MgK2SiS4 (I-42m, no. 121) was studied in r2SCAN+rVV10, where its volume per atom equals 23 Å^3/atom.

Ta2Sc5N8 (Immm, no. 71) was studied in DFT-r2SCAN, where its volume per atom equals 12 Å^3/atom.

Within DFT-r2SCAN, AgMg3B4 (P-6m2, no. 187) is found to have a volume per atom of 12 Å^3/atom.

ordered inverse spinel SnMg2O4 (P4122, no. 91) was studied in DFT-r2SCAN, where its volume per atom equals 12 Å^3/atom.

Hf5N6 (C2/m, no. 12) was studied in DFT-r2SCAN, where its volume per atom equals 12 Å^3/atom.

RbF·H2O (Cm, no. 8) was studied in r2SCAN+rVV10, where its volume per atom equals 14 Å^3/atom.

Mg2ZnO3 (C2/m) was studied in DFT-r2SCAN, where its volume per atom equals 9 Å^3/atom.

Within r2SCAN+rVV10, TiAl6Cu10Te16 (I-43m, no. 217) is found to have a volume per atom of 26 Å^3/atom.

Within DFT-r2SCAN, Ti22N29 (C2/m, no. 12) is found to have a volume per atom of 11 Å^3/atom.

Ag2CsTe2 (P-1, no. 2) was studied in DFT-r2SCAN, where its volume per atom equals 35 Å^3/atom.

Within DFT-r2SCAN, Sc2PS (R-3m, no. 166) is found to have a volume per atom of 18 Å^3/atom.

L12 Pt3Cu (Pm-3m) was studied in DFT-r2SCAN, where its volume per atom equals 14 Å^3/atom.